formula & symmetry & system & functional & remark & result \\
\hline
MnS & R-3m & Fe substituting for Mn, 1 in 14 & GGA-PBE & - & net magnetic moment of the simulation cell (spin only) 1 μ_B; largest atomic spin magnetic moment 4.034 μ_B \\
stishovite (silica) & P4$_{2}$/mnm & neutral silicon vacancy (V$_{Si}$), 24-atom simulation cell, +1.2% equibiaxial strain parallel to (001) & vdW-DF & doubtful: the moment doesn't fit the electron count, so bands are partly filled on this k-mesh & net magnetic moment of the simulation cell (spin only) 3.558 μ_B; largest atomic spin magnetic moment 0.479 μ_B \\
Na$_{2}$Mn$_{2}$AsSb & P4mm & neutral antimony vacancy (V$_{Sb}$), 24-site supercell & GGA-PBEsol & doubtful & net magnetic moment of the simulation cell (spin only) 0.427 μ_B; largest atomic spin magnetic moment 3.587 μ_B \\
2H-aluminum phosphide & - & neutral aluminum vacancy (V$_{Al}$), 36-site supercell & r²SCAN & doubtful: the moment doesn't fit the electron count, so bands are partly filled on this k-mesh & net magnetic moment of the simulation cell (spin only) 1.222 μ_B; largest atomic spin magnetic moment 0.342 μ_B \\
Y3Al2InN6 & P31m & O substituting for N (next to 1 In and 3 Y), 16.7% O & r²SCAN & - & net magnetic moment of the simulation cell (spin only) 0.984 μ_B; largest atomic spin magnetic moment 0.145 μ_B \\
Cu2Sb & P4/nmm & Co substituting for Cu (12-fold site), under -1.5% of biaxial strain in the (001) plane, 1 in 16 & vdW-DF-cx & doubtful & net magnetic moment of the simulation cell (spin only) 0.619 μ_B; largest atomic spin magnetic moment 0.524 μ_B \\
ZrPtGe & F$\bar{4}$3m & silver atom occupying a platinum lattice site (Ag$_{Pt}$), site fraction 1/8 & vdW-DF-C09 & doubtful & net magnetic moment of the simulation cell (spin only) 0.234 μ_B; largest atomic spin magnetic moment 0.017 μ_B \\
BaHfO$_{2}$S & P4mm & neutral interstitial hafnium (Hf$_{i}$), 30-site supercell & GGA-PBEsol & doubtful & net magnetic moment of the simulation cell (spin only) 0.248 μ_B; largest atomic spin magnetic moment 0.084 μ_B \\
Al$_{4}$PAs$_{2}$Sb & Pmm2 & selenium atom occupying a phosphorus lattice site (Se$_{P}$), site fraction 1/4 & revPBE & doubtful & net magnetic moment of the simulation cell (spin only) 0.236 μ_B; largest atomic spin magnetic moment 0.005 μ_B \\
demicheleite-(Br) (bismuth sulfobromide) & - & lead atom occupying a bismuth lattice site (Pb$_{Bi}$), 12.5% Pb doping & revTPSS & doubtful & net magnetic moment of the simulation cell (spin only) 0.002 μ_B; largest atomic spin magnetic moment 0.000 μ_B \\
BaSrF$_{4}$ & R$\bar{3}$m & potassium atom occupying a barium lattice site (K$_{Ba}$), site fraction 1/4 & r²SCAN & doubtful & net magnetic moment of the simulation cell (spin only) 0.002 μ_B; largest atomic spin magnetic moment 0.001 μ_B \\
PdCd$_{3}$ & Pm$\bar{3}$m & cobalt atom occupying a palladium lattice site (Co$_{Pd}$), site fraction 1/8 & GGA-PBEsol & doubtful & net magnetic moment of the simulation cell (spin only) 0.618 μ_B; largest atomic spin magnetic moment 0.770 μ_B \\
novgorodovaite (CaCH$_{2}$O$_{3}$Cl) & - & tellurium atom occupying a chlorine lattice site (Te$_{Cl}$), site fraction 1/4 & r²SCAN+rVV10 & - & net magnetic moment of the simulation cell (spin only) 1 μ_B; largest atomic spin magnetic moment 0.463 μ_B \\
CoMgCr$_{4}$O$_{8}$ & F$\bar{4}$3m & nitrogen atom occupying an oxygen lattice site (N$_{O}$) (next to 1 Co and 3 Cr), 6.25% N doping & MS2 & not the ground state & net magnetic moment of the simulation cell (spin only) 29 μ_B; largest atomic spin magnetic moment 2.857 μ_B \\
GeSi2 & P-1 & neutral Si vacancy (site 3 of 4), 24-atom cell & optB86b-vdW & doubtful & net magnetic moment of the simulation cell (spin only) 0.110 μ_B; largest atomic spin magnetic moment 0.016 μ_B \\
NbBr4 & C2/m & Te substituting for Br (site 3 of 3), 12.5% Te & rev-vdW-DF2 & doubtful: the moment doesn't fit the electron count, so bands are partly filled on this k-mesh & net magnetic moment of the simulation cell (spin only) 0.711 μ_B; largest atomic spin magnetic moment 0.226 μ_B \\
Bi$_{3}$SbS$_{6}$ & - & neutral bismuth vacancy (V$_{Bi}$) (site 3 of 3) in a sheet, 30-site supercell & AM05 & doubtful: the moment doesn't fit the electron count, so bands are partly filled on this k-mesh & net magnetic moment of the simulation cell (spin only) 0.658 μ_B; largest atomic spin magnetic moment 0.108 μ_B \\
cubic strontium titanate & - & neutral titanium vacancy (V$_{Ti}$), 35-site supercell & GGA-PBEsol & doubtful & net magnetic moment of the simulation cell (spin only) 4 μ_B \\
GaAl$_{3}$N$_{4}$ & C222 & neutral gallium vacancy (V$_{Ga}$), in-plane biaxial strain of -2.4%, (110) orientation (pseudocubic {100}), 32-atom simulation cell & GGA-PBEsol & - & net magnetic moment of the simulation cell (spin only) 3 μ_B; largest atomic spin magnetic moment 0.449 μ_B \\
cubic gallium arsenide & - & neutral arsenic vacancy (V$_{As}$), 32-site supercell & r²SCAN & doubtful & net magnetic moment of the simulation cell (spin only) 0.333 μ_B; largest atomic spin magnetic moment 0.022 μ_B \\
Mg4AsBr3Cl2 & P31m & S substituting for Br, 1 in 9 & PBEsol+D3(BJ) & - & net magnetic moment of the simulation cell (spin only) 1 μ_B; largest atomic spin magnetic moment 0.232 μ_B \\
Cd2STe & P3m1 & Mn substituting for Cd (next to 3 S and 1 Te), under +3% of biaxial strain in the (0001) plane (on the ordered crystal's own axes), 1 in 18 & GGA-PBEsol & - & net magnetic moment of the simulation cell (spin only) 5 μ_B; largest atomic spin magnetic moment 4.153 μ_B \\
InGaN$_{2}$ & P3m1 & neutral indium vacancy (V$_{In}$) (site 1 of 3), 36-site supercell & GGA-PBEsol & - & net magnetic moment of the simulation cell (spin only) 3 μ_B; largest atomic spin magnetic moment 0.513 μ_B \\
Li2PNO2 & Cmc21 & C substituting for N, 25% C & GGA-PBEsol & - & net magnetic moment of the simulation cell (spin only) 1 μ_B; largest atomic spin magnetic moment 0.345 μ_B \\
WMo3Te8 & Pmm2 & neutral Mo vacancy (site 2 of 3), 24-atom cell & optB88-vdW & doubtful & net magnetic moment of the simulation cell (spin only) 0.350 μ_B; largest atomic spin magnetic moment 0.088 μ_B \\
NaInO$_{2}$ (sodium indate) & R$\bar{3}$m & neutral sodium vacancy (V$_{Na}$), 28-site supercell & GGA-PBEsol & - & net magnetic moment of the simulation cell (spin only) 1 μ_B; largest atomic spin magnetic moment 0.084 μ_B \\
stannite copper cadmium tin selenide & I$\bar{4}$2m & neutral tin vacancy (V$_{Sn}$), 32-site supercell & B3LYP & doubtful & net magnetic moment of the simulation cell (spin only) 0.250 μ_B; largest atomic spin magnetic moment 0.022 μ_B \\
CsBr (cesium bromide) & I4/mmm & sulfur atom occupying a bromine lattice site (S$_{Br}$), (001)-oriented, in-plane biaxial strain of -1.5%, 1 of 16 sites doped & GGA-PBE & - & net magnetic moment of the simulation cell (spin only) 1 μ_B \\
HfSi$_{5}$N$_{8}$ & I$\bar{4}$ & neutral nitrogen vacancy (V$_{N}$) (next to 2 Si), 28-site supercell & GGA-PBEsol & - & net magnetic moment of the simulation cell (spin only) 0.999 μ_B; largest atomic spin magnetic moment 0.172 μ_B \\
zinc-blende aluminum arsenide & - & neutral aluminum vacancy (V$_{Al}$), 32-site supercell & GGA-PBE & doubtful: the moment doesn't fit the electron count, so bands are partly filled on this k-mesh & net magnetic moment of the simulation cell (spin only) 1.888 μ_B; largest atomic spin magnetic moment 0.163 μ_B \\
Bi$_{2}$Se$_{3}$ (bismuth selenide) & - & antimony atom occupying a selenium lattice site (Sb$_{Se}$) (3-fold site) in a sheet, 8.33% Sb doping & WC & doubtful: the moment doesn't fit the electron count, so bands are partly filled on this k-mesh & net magnetic moment of the simulation cell (spin only) 0.648 μ_B; largest atomic spin magnetic moment 0.198 μ_B \\
Ba$_{2}$AlTaO$_{6}$ (barium aluminum tantalate) & P4/mmm & zinc atom occupying an aluminum lattice site (Zn$_{Al}$), site fraction 1/4 & GGA-PBE & doubtful & net magnetic moment of the simulation cell (spin only) 1 μ_B; largest atomic spin magnetic moment 0.145 μ_B \\